Computed values

crystal	space group	method	result	experiment
monoclinic CuMn3Cl8	#12	r²SCAN+U+rVV10	maximum atomic magnetic moment μ_max 4.42 μ_B; spontaneous magnetization 0.64 T; energy change from FM to the most stable non-FM ordering 10 meV per magnetic atom	-
Bi2O3	Cm	r²SCAN+rVV10	density 8.47 g/cm^3; energy above the lowest-energy combination of other phases 161 meV atom⁻¹; crystal binding energy relative to isolated atoms 3.91 eV atom⁻¹	Bi2O3 (P21/c): cohesive energy 1735.6 kJ/mol (298 K, standard enthalpy of atomisation); Bi2O3 (phase not stated): density 9.044 g/cm³ (from fused basic nitrate)
Li2VTeO6	P1	r²SCAN+U	computed electronic band gap 1.55 eV	-
Sc4Hf3Os5	P3m1	r2SCAN	net magnetic moment μ 0.00 μB/atom	-
SrNi	P63/mmc	r2SCAN	density 4.74 g/cm^3; energy above the lowest-energy combination of other phases 95 meV atom⁻¹; crystal binding energy relative to isolated atoms 3.17 eV atom⁻¹; DOS(E_F) 0.42 per eV per atom	-
hexagonal RbMgSb	#194	HSEsol	computed minimum direct energy gap 1.47 eV; density 3.52 g/cm^3	-
MnNiSi	P63/mmc	r2SCAN	net magnetic moment μ 0.00 μB/atom	MnNiSi (phase not stated): saturation moment per atom 0.837 μB (4.2 K, at 21.6 kOe)
hexagonal V3PTe3	#176	r2SCAN	density 5.73 g/cm^3; crystal binding energy relative to isolated atoms 4.08 eV atom⁻¹	-